First-principles data

formula, symmetry, theory, least principal strain coefficient in a field along the polar axis [pC/N], largest coupling of a shear thickness vibration [%], "largest transverse coefficient e31,f of a clamped film [C/m²]", "largest harvesting figure e31,f²/ε [GPa]"
CuAlP2S6, R3, r2SCAN+rVV10, -0.4, 0.8, 0.24, 0.6